First-principles data

| compound | symmetry | method | result |
|---|---|---|---|
| Bi$_2$ZrO$_5$ | P$\bar{4}$ | r²SCAN+rVV10 | density 8.14 g/cm³; energy above competing phases 39 meV/atom; cohesive energy 5.39 eV/atom |
| PON | P-6 | r2SCAN | density 2.20 g/cm³; energy above competing phases 195 meV/atom; cohesive energy 4.76 eV/atom |
| Fe$_3$MoO$_6$ | P$\bar{1}$ | r²SCAN+U | density 5.61 g/cm³; energy above competing phases 27 meV/atom |
| BiCoMn$_2$O$_6$ | Pca2$_1$ | r²SCAN+U+rVV10 | density 7.20 g/cm³; energy above competing phases 38 meV/atom |